Q: What does GGA-PBE give for trigonal HfAlN (#157)?
A: The atomic volume is 13.4 Å3/atom.

Task: estimate the r2SCAN+rVV10 result for trigonal Ag2Ga2SSe3 (#156).
Answer: density of states within about 0.2 eV of the Fermi energy 0.392 states/eV per atom

Task: estimate the HSE06@PBE result for Ga3Al2P5 (Cm) (-1% uniaxial strain along [100]).
Answer: calculated smallest direct gap 2.834 eV

Task: estimate the LDA result for orthorhombic MgCuO2 (#31) (remark: doubtful: it includes the strain energy of another functional's geometry).
Answer: formation energy from the elements -1.72 eV per atom

Task: estimate the r²SCAN result for an atomically thin sheet of hafnium diselenide.
Answer: ionization potential 5.91 eV

Task: estimate the r²SCAN result for rhombohedral InGa3AlP5 (#160) (+1.5% biaxial strain in the (0001) plane).
Answer: atomic volume 21.9 Å3/atom

Q: What does GGA-PBEsol give for tetragonal ZnBa2Ca2Pd3O8 (#123)?
A: The formation energy from the elements is -1.73 eV per atom.

Q: What does GGA-PBEsol give for tetragonal CdVO3 (#99) (on the lattice of PbVO3)?
A: The mean nearest-neighbour distance is 1.904 Å and the avg. NN distance at the Cd site (4 neighbors) is 2.305 Å.